Task: estimate the hybrid DFT (HSE06) result for a two-dimensional (2D) nanosheet of molybdenum ditelluride.
Answer: VBM depth below vacuum 5.2 eV

Q: What does DFT (PBEsol) give for a two-dimensional (2D) nanosheet of gallium telluride (uniaxially strained in-plane by +1%, normal to a shortest lattice vector)?
A: The VBM depth below vacuum is 5.3 eV.

Task: estimate the DFT (LDA) result for a sheet of CdHgCl4.
Answer: VBM depth below vacuum 7.7 eV

Task: estimate the HSE06@PBE result for a two-dimensional (2D) nanosheet of ZnSn5O6 (remark: doubtful).
Answer: VBM depth below vacuum 5.8 eV

Q: What does MS2 give for a two-dimensional (2D) nanosheet of magnesium iodide?
A: The VBM depth below vacuum is 6.7 eV.

Task: estimate the hybrid DFT (HSE06) result for a two-dimensional (2D) nanosheet of Hg2SnBr6.
Answer: VBM depth below vacuum 7.0 eV

Task: estimate the hybrid DFT (HSE06) result for a sheet of SnI2.
Answer: VBM depth below vacuum 6.2 eV

Q: What does hybrid DFT (HSE06) give for a sheet of WMoSe4 (+1.2% uniaxial strain in its plane, at right angles to a shortest lattice vector)?
A: The VBM depth below vacuum is 5.6 eV.

Task: estimate the DFT (PBE) result for a sheet of MnBr2 (on the lattice of MnCl2).
Answer: VBM depth below vacuum 5.7 eV

Task: estimate the DFT (PBEsol) result for a two-dimensional (2D) nanosheet of ordered W0.5Mo0.5S2 (-0.5% equibiaxial in-plane strain).
Answer: VBM depth below vacuum 5.9 eV

Task: estimate the rSCAN result for a two-dimensional (2D) nanosheet of GST124 (+2% uniaxial strain along the shortest lattice vector) (remark: doubtful).
Answer: VBM depth below vacuum 4.8 eV

Task: estimate the DFT (PBE) result for a sheet of In2Ga2SeSTe2 (remark: doubtful).
Answer: VBM depth below vacuum 5.4 eV

Task: estimate the DFT (PBE) result for a two-dimensional (2D) nanosheet of tungsten disulfide.
Answer: VBM depth below vacuum 5.7 eV

Task: estimate the revPBE+D3(BJ) result for a two-dimensional (2D) nanosheet of KSbSeTe.
Answer: VBM depth below vacuum 4.5 eV

Q: What does DFT (PBEsol) give for a two-dimensional (2D) nanosheet of Ga4TeSeS2 (+4% equibiaxial in-plane strain) (remark: doubtful)?
A: The VBM depth below vacuum is 6.0 eV.

Task: estimate the HSE06@PBE result for a two-dimensional (2D) nanosheet of MoW3S2Se6 (-1% equibiaxial in-plane strain) (remark: doubtful).
Answer: VBM depth below vacuum 5.5 eV

Task: estimate the DFT (PBEsol) result for a sheet of GeSb2SeTe3 (+0.5% uniaxial strain along a shortest lattice vector) (remark: doubtful: the k-points may have missed a band edge, or a crossing of bands).
Answer: VBM depth below vacuum 5.0 eV

Task: estimate the PBE0@PBE result for a two-dimensional (2D) nanosheet of BiSbSe3.
Answer: VBM depth below vacuum 6.1 eV

Q: What does hybrid DFT (HSE06) give for a two-dimensional (2D) nanosheet of ordered GaTe0.5Se0.5 (-0.5% equibiaxial in-plane strain) (remark: doubtful)?
A: The VBM depth below vacuum is 6.0 eV.

Q: What does DFT (PBE) give for a two-dimensional (2D) nanosheet of Sc2SeTe2?
A: The VBM depth below vacuum is 5.3 eV.

Task: estimate the DFT (PBEsol) result for a two-dimensional (2D) nanosheet of NbSeI2 (+2.4% equibiaxial in-plane strain).
Answer: VBM depth below vacuum 5.2 eV

Q: What does DFT (PBEsol) give for a two-dimensional (2D) nanosheet of ordered W0.5Mo0.5Te2 (-2% equibiaxial in-plane strain)?
A: The VBM depth below vacuum is 4.8 eV.

Task: estimate the PBE+D4+SOC result for a two-dimensional (2D) nanosheet of ordered Mg0.5Cd0.5Cl2.
Answer: VBM depth below vacuum 7.9 eV

Q: What does DFT (r2SCAN) give for a two-dimensional (2D) nanosheet of ordered MoS0.5Se1.5 (+0.8% uniaxial strain along the shortest lattice vector) (remark: doubtful)?
A: The VBM depth below vacuum is 5.5 eV.